DFT results

Q: What does r²SCAN give for BiPt3O6 (bismuth platinum oxide) (Cmmm)?
A: The interband imaginary permittivity ε″ at 3 eV is 7.3 and the interband imaginary permittivity ε″ at 5 eV is 7.5.